At the rev-vdW-DF2 level, HCN adsorbed on the Pt (111) facet (remark: this method missed its lab check on binding energies) shows a harmonic free energy of adsorption at 10 Pa (200 °C) of 0.09 eV, a harmonic free energy of adsorption at 10 Pa (300 °C) of 0.33 eV and a harmonic free energy of adsorption at 10 Pa (400 °C) of 0.58 eV.
According to optB88-vdW//rev-vdW-DF2, EtCpH adsorbed on Al-terminated Ni2Al3(10-11) (EtCpH: 1-ethylcyclopentadiene) (remark: the same calculation in rev-vdW-DF2 missed its lab check on binding energies) has a harmonic free energy of adsorption at 10 Pa (200 °C) of -0.62 eV, a harmonic free energy of adsorption at 10 Pa (300 °C) of -0.32 eV and a harmonic free energy of adsorption at 10 Pa (400 °C) of -0.02 eV.
According to RPBE//rev-vdW-DF2, CHCOH adsorbed on the Ir (100) facet (remark: the same calculation in rev-vdW-DF2 missed its lab check on binding energies) has a harmonic free energy of adsorption at 10 Pa (200 °C) of -2.09 eV, a harmonic free energy of adsorption at 10 Pa (300 °C) of -1.81 eV and a harmonic free energy of adsorption at 10 Pa (400 °C) of -1.53 eV.
According to rev-vdW-DF2, Al(iPr-amd)Cl2 adsorbed on Al/Cu-terminated θ-CuAl2(101) (iPr-amd: N,N'-diisopropylacetamidinate) (remark: this method missed its lab check on binding energies) has a harmonic free energy of adsorption at 10 Pa (200 °C) of 0.43 eV, a harmonic free energy of adsorption at 10 Pa (300 °C) of 0.75 eV and a harmonic free energy of adsorption at 10 Pa (400 °C) of 1.06 eV.
According to rev-vdW-DF2, SiH3N(CH3)2 on the Sc/Si-terminated ScSi(010) surface (c < a < b setting) (remark: this method missed its lab check on binding energies; some starts fell apart, so it may be short-lived) has a harmonic free energy of adsorption at 10 Pa (200 °C) of -0.31 eV, a harmonic free energy of adsorption at 10 Pa (300 °C) of -0.01 eV and a harmonic free energy of adsorption at 10 Pa (400 °C) of 0.28 eV.
At the rev-vdW-DF2 level, Al(CH2CHCH2)I2 adsorbed on the Al-terminated NiAl(100) surface (remark: this method missed its lab check on binding energies) shows a harmonic free energy of adsorption at 10 Pa (200 °C) of -2.24 eV, a harmonic free energy of adsorption at 10 Pa (300 °C) of -1.92 eV and a harmonic free energy of adsorption at 10 Pa (400 °C) of -1.61 eV.
At the optB88-vdW//rev-vdW-DF2 level, SiF4 adsorbed on the Si-terminated Mo5Si3(110) surface (remark: the same calculation in rev-vdW-DF2 missed its lab check on binding energies) shows a harmonic free energy of adsorption at 10 Pa (200 °C) of 0.77 eV, a harmonic free energy of adsorption at 10 Pa (300 °C) of 0.98 eV and a harmonic free energy of adsorption at 10 Pa (400 °C) of 1.18 eV.
At the r²SCAN+rVV10//rev-vdW-DF2 level, Al(CH3)ClF* on Al-terminated D0₂₃ (tI16) ZrAl3(110) (remark: the same calculation in rev-vdW-DF2 missed its lab check on binding energies) shows a harmonic free energy of adsorption at 10 Pa (200 °C) of -0.85 eV, a harmonic free energy of adsorption at 10 Pa (300 °C) of -0.58 eV and a harmonic free energy of adsorption at 10 Pa (400 °C) of -0.32 eV.
At the r²SCAN+rVV10//rev-vdW-DF2 level, Al(CH3)F2 on the Al/Ru-terminated (110) surface of RuAl (remark: the same calculation in rev-vdW-DF2 missed its lab check on binding energies; the slab's lower magnetic state isn't used) shows a harmonic free energy of adsorption at 10 Pa (200 °C) of -0.66 eV, a harmonic free energy of adsorption at 10 Pa (300 °C) of -0.39 eV and a harmonic free energy of adsorption at 10 Pa (400 °C) of -0.12 eV.
According to RPBE//rev-vdW-DF2, Al(C2H5)I2 on η2-CuAl(001) with mixed Al/Cu termination (cell axes ordered b < c < a) (remark: the same calculation in rev-vdW-DF2 missed its lab check on binding energies) has a harmonic free energy of adsorption at 10 Pa (200 °C) of 0.13 eV, a harmonic free energy of adsorption at 10 Pa (300 °C) of 0.41 eV and a harmonic free energy of adsorption at 10 Pa (400 °C) of 0.68 eV.
According to optB88-vdW//rev-vdW-DF2, NHNH adsorbed on the Rh (100) facet (remark: the same calculation in rev-vdW-DF2 missed its lab check on binding energies) has a harmonic free energy of adsorption at 10 Pa (200 °C) of -1.68 eV, a harmonic free energy of adsorption at 10 Pa (300 °C) of -1.41 eV and a harmonic free energy of adsorption at 10 Pa (400 °C) of -1.14 eV.
According to rev-vdW-DF2, SiCl2F2 on the Si/Ti-terminated (0001) surface of Ti5Si3 (remark: this method missed its lab check on binding energies; the program warned about an electronic state) has a harmonic free energy of adsorption at 10 Pa (200 °C) of -0.89 eV, a harmonic free energy of adsorption at 10 Pa (300 °C) of -0.63 eV and a harmonic free energy of adsorption at 10 Pa (400 °C) of -0.38 eV.
At the rev-vdW-DF2 level, SiHF3 bound to the Si-terminated (210) face of HfSi (unit cell with b < c < a) (remark: this method missed its lab check on binding energies; some starts fell apart, so it may be short-lived) shows a harmonic free energy of adsorption at 10 Pa (200 °C) of 0.20 eV, a harmonic free energy of adsorption at 10 Pa (300 °C) of 0.46 eV and a harmonic free energy of adsorption at 10 Pa (400 °C) of 0.71 eV.
According to optB88-vdW//rev-vdW-DF2, H2O on the Hf/N-terminated (100) surface of HfN (remark: the same calculation in rev-vdW-DF2 missed its lab check on binding energies) has a harmonic free energy of adsorption at 10 Pa (200 °C) of 0.24 eV, a harmonic free energy of adsorption at 10 Pa (300 °C) of 0.45 eV and a harmonic free energy of adsorption at 10 Pa (400 °C) of 0.66 eV.
At the rev-vdW-DF2 level, CH3Br adsorbed at the Si-terminated ZrSi2(021) surface, indexed with c < a < b (remark: this method missed its lab check on binding energies) shows a harmonic free energy of adsorption at 10 Pa (200 °C) of 0.53 eV, a harmonic free energy of adsorption at 10 Pa (300 °C) of 0.76 eV and a harmonic free energy of adsorption at 10 Pa (400 °C) of 0.97 eV.
At the r²SCAN+rVV10//rev-vdW-DF2 level, SiCl3F on the Co/Si-terminated (110) surface of CoSi2 (remark: the same calculation in rev-vdW-DF2 missed its lab check on binding energies) shows a harmonic free energy of adsorption at 10 Pa (200 °C) of 0.72 eV, a harmonic free energy of adsorption at 10 Pa (300 °C) of 0.96 eV and a harmonic free energy of adsorption at 10 Pa (400 °C) of 1.19 eV.